- bond-breaking step that turns adsorbed Ti(NH$_{3}$)I$_{3}$ into adsorbed Ti(NH$_{3}$)I$_{2}$ plus iodine adatom on N/Ti-terminated TiN(100): r2SCAN+rVV10//rev-vdW-DF2 (remark: the same calculation in rev-vdW-DF2 missed its lab check) forward barrier E$_{a}$,fwd, referenced to the adsorbed reactant 0.63 eV